Calculated properties

formula; space group; case; theory; remark; result
orthorhombic Zr2TiCo2Si3; Cmc21; -1% isotropic strain within the (001) plane; hybrid DFT (HSE06); -; calculated energy gap 0.0 eV
tetragonal Sc2GeTe4; I-4m2; -; hybrid DFT (HSE06); -; calculated direct band gap 0.863 eV
trigonal Ni8AuCuSn2; P3m1; -; TM; doubtful: it includes the strain energy of another functional's geometry; formation energy per atom -0.1 eV atom⁻¹
monoclinic La2Zn2Cu; C2/m; -; DFT-LDA; -; formation energy per atom -0.3 eV atom⁻¹
tetragonal ZrVCu2Ge4; P4mm; -; hybrid DFT (HSE06); -; formation energy per atom -0.3 eV atom⁻¹
orthorhombic Zn2OS; Pmmn; -; DFT (r2SCAN); -; calculated direct band gap 2.027 eV
1T-TaTe2; P-3m1; -; SCAN; -; "average DOS within approximately ±0.2 eV of the Fermi level 0.591 states/eV per atom; Fermi velocity averaged over the Fermi surface 5.088 10⁵ m/s"
monoclinic Ag4C4N4Te3S; Pm; +3% isotropic strain within the (001) plane; evGW0@r2SCAN; -; "photon energy at which the absorption coefficient reaches 10 μm⁻¹ 3.762 eV; R(589 nm) 12.54 %; refractive index at 589 nm 2.097; refractive index at 193 nm 1.938; optical constant k at λ = 193 nm 1.566"
Pt3Fe2Co; Pm; on the lattice of Mn3Fe2Co; DFT (PBEsol); -; magnetization M 0.7 Bohr magnetons per atom
Cd5S2Se3; I4/mmm; -; DFT (r2SCAN); -; "cell parameter a 3.967 Å; c 27.96 Å; crystal density 6.516 g/cc; average nearest-neighbor distance ⟨d_NN⟩ 2.734 Å; smallest first-neighbour distance of cadmium 2.662 Å; distance from cadmium to the furthest atom in its first coordination sphere 2.900 Å"
Ti3V2N4; C2/m; at 8 GPa; DFT (r2SCAN); -; average DOS within approximately ±0.2 eV of the Fermi level 0.260 states/eV per atom
orthorhombic MoRu4Al3; Cmmm; Cmmm configuration, 33% heteroatomic pairs; DFT (PBEsol); doubtful: it relaxed to a cell whose proportions differ from the given one's by over 8%; "average DOS within approximately ±0.4 eV of the Fermi level 0.466 states/eV per atom; total energy with respect to the I4/mmm-ordered phase 7.849 meV per atom"